Simulation summary

When unstrained ZnTe (cubic, F-43m) is measured, the refractive index is 2.719 (at 2000 nm). When unstrained ZnTe (zincblende, F-43m) is measured, the electronic permittivity is 7.3. According to PBEsol, ZnTe in F-43m (+4.5% shear strain between [001] and [110]) (remark: doubtful) has a direction-averaged optical dielectric constant of 9.115 and a n$_∞$ (orientational average) of 3.019.
According to PBEsol, SrInAlTe$_4$ in P4/nbm (remark: doubtful) has a direction-averaged optical dielectric constant of 9.309, a direction-averaged lattice contribution to the thermal conductivity at 300 K of 1.516 W m-1 K-1, a phonon thermal conductivity perpendicular to the c-axis at 300 K of 1.259 W m-1 K-1, a κ$_L$ along the c axis at 300 K of 2.031 W m-1 K-1, an isotropic average of the lattice thermal conductivity tensor at 300 K in the absence of isotopic disorder of 1.530 W m-1 K-1 and a n$_∞$ (orientational average) of 3.051.
At the PBEsol level, Sr$_2$Ca$_4$GeO$_8$ in I4/mmm shows a direction-averaged optical dielectric constant of 3.689, a n$_∞$ (orientational average) of 1.921 and a double refraction (n$_e$ − n$_o$) of 0.006.
According to r2SCAN, CdMg$_2$SO$_2$ in Cm (remark: doubtful) has a direction-averaged optical dielectric constant of 4.128 and a n$_∞$ (orientational average) of 2.032.